Computed values

SrMg2WN4 (Pmn21) by r2SCAN shifted to the HSE06 gap => refractive index extrapolated to infinite wavelength 2.22, ε∞ 4.93, n(589 nm) 2.30, long-wavelength Δn 0.011, optical anisotropy Δn (589 nm) 0.011, Abbe number 21
C2H6AlF4N5 (Fdd2) by r2SCAN+rVV10 shifted to the HSE06 gap => refractive index extrapolated to infinite wavelength 1.56, ε∞ 2.44, n(589 nm) 1.58, long-wavelength Δn 0.184, optical anisotropy Δn (589 nm) 0.196, Abbe number 45
sodium lithium yttrium arsenide NaLi2YAs2 (P-3m1, trigonal) by r2SCAN shifted to the HSE06 gap => refractive index extrapolated to infinite wavelength 3.05, ε∞ 9.33, n(589 nm) 4.04, long-wavelength Δn 0.047, optical anisotropy Δn (589 nm) 0.554, energy at which direct absorption first reaches 1 per micrometre 2.00 eV
Sr2Pt3O8 (R-3m) by r2SCAN shifted to the HSE06 gap => refractive index extrapolated to infinite wavelength 2.20, ε∞ 4.84, n(589 nm) 2.28, long-wavelength Δn 0.249, optical anisotropy Δn (589 nm) 0.286, energy at which direct absorption first reaches 1 per micrometre 3.13 eV
ReGaSi (P4/nmm) by r2SCAN shifted to the HSE06 gap => refractive index extrapolated to infinite wavelength 4.26, ε∞ 18.2, n(589 nm) 4.97, long-wavelength Δn 0.298, optical anisotropy Δn (589 nm) 1.454, energy at which direct absorption first reaches 1 per micrometre 1.32 eV
CrH2P3O10 (P21/c, monoclinic) by r2SCAN+U shifted to the HSE06 gap => refractive index extrapolated to infinite wavelength 1.61, ε∞ 2.58, n(589 nm) 1.62, long-wavelength Δn 0.029, optical anisotropy Δn (589 nm) 0.031, Abbe number 61
C2H8NO5P (P21/c, monoclinic) by r2SCAN+rVV10 shifted to the HSE06 gap => refractive index extrapolated to infinite wavelength 1.55, ε∞ 2.41, n(589 nm) 1.57, long-wavelength Δn 0.098, optical anisotropy Δn (589 nm) 0.102, Abbe number 68
CsEuCl3 (Pm-3m) by r2SCAN+rVV10 shifted to the HSE06 gap => refractive index extrapolated to infinite wavelength 1.66, ε∞ 2.75, n(589 nm) 1.70, Abbe number 17, energy at which direct absorption first reaches 1 per micrometre 3.12 eV, calculated absorption onset relative to the band gap 0.19 eV